When the reaction TaCl* → Ta* + Cl* on Si-terminated TaSi2(10-12) precovered with 5.2 Cl per nm² (1.53 nm² cell) is calculated with harmonic transition-state theory on optB88-vdW//rev-vdW-DF2 (remark: the same calculation in rev-vdW-DF2 missed its lab check on clean surfaces' barriers; the layer rearranges into a higher form than its reference, and a lower one may exist; the barrier may be too high, as the path starts above the reactants' lowest state; the saddle has no imaginary mode on a rigid slab; the surface itself rearranges; the barrier may be too low, as DFT didn't follow the whole path), the log10 of the forward rate constant in s⁻¹ (200 °C) is -24.8, the log10 of the forward rate constant in s⁻¹ (300 °C) is -18.4 and the log10 of the forward rate constant in s⁻¹ (400 °C) is -13.8.
When a Si atom (bonded to 1 C at 1.86 Å and 3 Si at 2.33 to 2.40 Å; bonded to the added C; 0.7 Å into the Si from the interface) at a Si dangling bond (backed by three Si, a model of the Pb1 centre) with added CH3 (charge 0; 0.5 Å into the amorphous SiO2 from the interface) in a stack of SiO2 on Si(001) is calculated with PBEsol ΔSCF on HSE06 geometries (remark: atoms' shifts narrowly missed their lab check; one small model of the interface; the frozen core made Si's shifts 12% too large in test molecules), the core-level Si 2p binding-energy shift (relative to the same atom without the defect) is -0.12 eV, the initial-state part of the Si 2p shift (relative to the same atom without the defect) is -0.12 eV and the final-state (screening) part of the Si 2p shift (relative to the same atom without the defect) is 0.00 eV.
We ran r²SCAN+rVV10//rev-vdW-DF2 on Ti(N(CH3)2)2Cl adsorbed on Si/Ti-terminated Ti5Si3(0001) (remark: the same calculation in rev-vdW-DF2 missed its lab check; run without spin, with rev-vdW-DF2's change with spin added; the program warned about an electronic state) and found that its formation energy (against Ti(s), CH4(g), NH3(g), HCl(g) and H2(g)) is -1.77 eV.
When an O atom (bonded to 3 Al at 1.72 to 1.88 Å; 1.8 Å from the defect's centre; 3.2 Å into the amorphous Al2O3 from the interface) at an O vacancy (charge +2; 2.0 Å into the amorphous Al2O3 from the interface) in a stack of a-ZrO<sub>2</sub>/a-Al<sub>2</sub>O<sub>3</sub> stack is calculated with r²SCAN ΔSCF on HSE06 geometries (remark: atoms' shifts narrowly missed their lab check; one small model of the interface; includes a wider rearrangement of the stack; includes this model's interface dipole), the core-level O 1s binding-energy shift (relative to the mean line inside the amorphous ZrO2 without the defect) is 1.56 eV.
We ran ωB97X-D3(BJ) on the gas-phase proton-transfer reaction SiHCl(CH<sub>3</sub>)<sub>2</sub> + HCl → SiHCl<sub>2</sub>CH<sub>3</sub> + CH<sub>4</sub> and found that its Si-C distance (reacting bond in the first reactant) is 1.86 Å, its Si-C Mayer bond order (reacting bond in the first reactant) is 1.13, its Hirshfeld charge on the Si in the first reactant is 0.37 e, its H-Cl distance (reacting bond in the second reactant) is 1.28 Å and its H-Cl Mayer bond order (reacting bond in the second reactant) is 0.99.
When Co in an interstitial position (Co<sub>i</sub>) in 4H-carborundum (4H polytype, charge +1, 2 unpaired electrons, no free-carrier scattering, 1e20 defects/cm³) is calculated with r²SCAN + T-matrix and Boltzmann transport (remark: this method missed its lab check on dopants that give free carriers; the defect's scattering is probably a little low; leaves out scattering by the defect's spin or reorientation), the mean phonon-defect scattering rate (2 THz) is 0.41 ns⁻¹, the mean phonon-defect scattering rate (3 THz) is 3.0 ns⁻¹, the mean phonon-defect scattering rate (4 THz) is 22 ns⁻¹, the mean phonon-defect scattering rate (6 THz) is 210 ns⁻¹, the mean phonon-defect scattering rate (8 THz) is 80 ns⁻¹ and the mean phonon-defect scattering rate (12 THz) is 110 ns⁻¹.
We ran DFT (r2SCAN) on a Zn atom (bonded to 4 O; 3.75 Å from the defect) at interstitial H (charge -1; as H on metal; nearest metals Zn at 1.6 Å, In at 2.0 Å, Zn at 2.7 Å, Zn at 2.8 Å and Zn at 3.1 Å) in a-In–Ga–Zn–O with cation ratio In:Ga:Zn = 4:2:3 (remark: not checked against measurements; a learned potential made the glass; usually not the lowest form at this charge; includes a lasting rearrangement of the glass; without the cell's charged background, about 0.2 eV higher per unit of positive charge; with the core hole its sign may differ) and found that its initial-state Zn 1s binding-energy shift (relative to its element's mean in the defect-free film) is -0.17 eV and its initial-state Zn 1s binding-energy shift (relative to the same atom without the defect) is -0.06 eV.
We ran ωB97X-D3(BJ) on the activated complex through which GaF<sub>3</sub> and SiH(CH<sub>3</sub>)<sub>3</sub> exchange ligands in the gas phase to form GaHF<sub>2</sub> and SiF(CH<sub>3</sub>)<sub>3</sub> (singlet path) and found that its magnitude of the imaginary frequency is 214 cm-1, its Ga-Si distance (additional bond between the two reactants) is 2.85 Å, its Ga-Si Mayer bond order (additional bond between the two reactants) is 0.17 and its total Hirshfeld charge on the first reactant's atoms is -0.20 e.
When gaseous MgCl(NMe2) (name: chloro(dimethylamido)magnesium) is calculated with binary-encounter-Bethe (BEB) theory on G0W0 levels//ωB97X-D3(BJ) (remark: not checked against measurements), the total electron-impact ionization cross section at 70 eV is 15.0 Å², the total electron-impact ionization cross section at 100 eV is 14.3 Å², the total electron-impact ionization cross section at 200 eV is 11.0 Å², the total electron-impact ionization cross section at 500 eV is 6.32 Å² and the total electron-impact ionization cross section at 1000 eV is 3.79 Å².
We ran hybrid DFT (HSE06) on interstitial H (charge 0; as H on metal; nearest metals Zn at 1.7 Å, Zn at 1.7 Å, Zn at 2.8 Å, Zn at 3.0 Å and Zn at 3.1 Å) in a-In–Ga–Zn–O with cation ratio In:Ga:Zn = 1:3:6 (remark: not checked against measurements; a learned potential made the glass; the structure isn't a minimum in HSE06) and found that its energy relative to the mean of the two neighbouring charge states (positive if this form is never stable, counting only the hydride at -1) is 2.27 eV.
When a surface Zn atom (bonded to H and 2 O; 0.3 Å above the adsorbate-free surface's top heavy atom) beside reacted SiH4 (split into SiH3 (on O) and H (on Zn)) on bare wurtzite ZnO(10-10) (coverage 0.75 per nm²) is calculated with PBEsol ΔSCF on r²SCAN+rVV10 geometries (remark: its lab check passed, but had no case like this; its calibration, in a metal, may not carry over; other products may be lower), the core-level Zn 2p3/2 binding energy (from the vacuum level of the adsorbate-free surface, calibrated to one measured line) is 1026.58 eV.
We ran LAK + Landauer transport on Al replacing Ti at the (131) twin boundary of C54-type TiSi<sub>2</sub> (1.37 solute atoms per nm², with a the shortest axis and c the longest) (remark: the same calculation in r2SCAN missed its lab check on pure metals' clean boundaries; may not be converged) and found that its specific resistance added to the clean boundary's is -0.17 fΩ m², its specific resistance is 1.74 fΩ m², its mean electron reflection probability is 52.2 % and its Landauer conductance per area is 0.3002 ×10¹⁵ S/m².
When aqueous [Ge(C6H5O)(OH)3(H2O)] (trigonal bipyramidal, singlet, ligand bound by 1 phenolic O; ligand, in any protonation state: phenolate) is calculated with B3LYP-D4/C-PCM with no outer waters, the highest harmonic wavenumber is 3813 cm-1.
We ran transition-state theory on RPBE with r²SCAN+rVV10's prefactor on a single Cu adatom on Au(111) under 1.5% of biaxial tension (remark: not checked against measurements) and found that its rate per path of hopping in the easiest direction (25 °C) is 7e+10 s⁻¹.
When the recoil ejection of SiH from the surface of Si(100)-(2×1), with one OH and one H on each dimer, and every OH on the same side of the row (kick along the outward normal to the group SiH as a whole, which has 3 Si-Si bonds to the surface and whose Si lies 2.04 Å below the highest atom, 1.18 nm² cell at 0 K) is calculated with r²SCAN+rVV10 on r²SCAN geometries (remark: the same calculation in r2SCAN missed its lab check on differences between elements' cohesive energies), the frozen-atom removal energy (to take neutral SiH far away with every atom frozen) is 7.14 eV.
When SiHBr<sub>3</sub>(ads) → SiHBr<sub>2</sub>(ads) + Br(ads) on tetragonal MoSi<sub>2</sub>(110) (Mo/Si termination) is calculated with RPBE//rev-vdW-DF2 (remark: not checked against measurements), the reaction energy (each species adsorbed separately) is -0.41 eV.